Calculated properties

| formula | symmetry | method | result |
|---|---|---|---|
| monoclinic Ca2PdPt2 | C2/c, No. 15 | r²SCAN | NN Pt–Pt separation 2.63 angstrom; shortest Pd–Pt bond length 2.65 angstrom; shortest Ca–Pt bond length 2.93 angstrom |
| tetragonal CeZn11 | I41/amd, No. 141 | r²SCAN | spectral extent of optical hyperbolicity 0.00 eV; avg. Im ε_inter for λ from 800 to 2500 nm 49 |
| tetragonal RbMgHF2 | P4/mmm, No. 123 | r²SCAN | n(Rb 4p) per atom summed over filled states 6.0; band center ε_4p − E_VBM of occupied Rb states -8.78 eV; n(H 1s) per atom summed over filled states 1.7; band center ε_1s − E_VBM of occupied H states -0.42 eV; n(F 2p) per atom summed over filled states 5.8; band center ε_2p − E_VBM of occupied F states -3.61 eV |
| monoclinic K2TlSeS | P21/m, No. 11 | r2SCAN+rVV10 | unscreened plasma energy of the conduction electrons 2.89 eV; minimum principal-axis bare plasma energy ħω_p,min 0.12 eV; lowest plasmon excitation energy 2.15 eV; onset of interband transitions 2.59 eV; width Δ(ħω) of the transparency band above the plasmon 0.44 eV; solar-weighted absorptance of an optically thick sample 68 % |